orthorhombic Cd2BeO3 [Pca21, no. 29] by r2SCAN => density 7.06 g/cm³, energy above competing phases 40 meV/atom, cohesive energy 4.20 eV/atom, states at Fermi level 0.01 per eV per atom
trigonal MgVMo3N6 [P-31m, no. 162] by r2SCAN => volume 10.2 Å³ per atom
rhombohedral Ba5Mo3Tc2O15 [R-3m, no. 166], double counting: following, bands: r2scan, kelvin: 600 by r2SCAN+DMFT at 600 K, paramagnetic => paramagnet's gap by DMFT 0.0 eV, lasting local moment by DMFT 1.64 μB, instantaneous local moment by DMFT 2.27 μB
orthorhombic RbSb [P212121, no. 19] by r2SCAN+rVV10 => theoretical band gap 0.84 eV; vs observed: band gap 0.88 eV